Computed values

Formula, Symmetry, System, Theory, Remark, Result
"tetragonal (P42/nmc) ZrO2 with Mg on 3.12% of the cation sites, compensating vacancies on 1.56% of the O sites and uncompensated vacancies on 3.12% of the O sites", -, "stress-free, one quasi-random Zr31MgO61 cell", GGA-PBEsol, not checked against measurements, "min(apc, bpc, cpc) 5.062 Å; intermediate pseudocubic lattice constant 5.062 Å; largest pseudocubic lattice parameter 5.155 Å"
sixth intermediate in the aqueous cleavage of the Si-N bond of SiF2-NH in the ring SiF2NH(SiH2NH)3 (a cluster model of silicon nitride) by water (helped by H3PO4), -, "3 further explicit waters, etchant at 1 mol/L, associative path; at this point: adduct", B3LYP-D4/C-PCM, -, silicon–nitrogen separation along the bond to the leaving group 1.921 Å
"clean Si(001)-2×1, with its top three layers of Ge", -, "reaction SiH4(g) → SiH3* + H* (dissociative adsorption) at the two atoms of one dimer (bare Ge and bare Ge), 2.36 nm² cell", rev-vdW-DF2//r²SCAN+rVV10, r2SCAN+rVV10 missed its lab check on barriers, Ea (relative to the adsorbed state) 0.83 eV; saddle-point energy relative to the separated reactants 0.50 eV; reverse barrier 1.62 eV; overall energy barrier (largest rise from any state to a later one) 0.83 eV
TaSi2 (tantalum disilicide), P6_222, Be_i migration, r²SCAN, -, transition-state beryllium magnetic moment 0 Bohr magnetons; relaxation volume at the saddle point 10.9 Å³; shortest Be–Si separation in the transition-state geometry 2.03 Å; shortest Be–Ta separation in the transition-state geometry 2.37 Å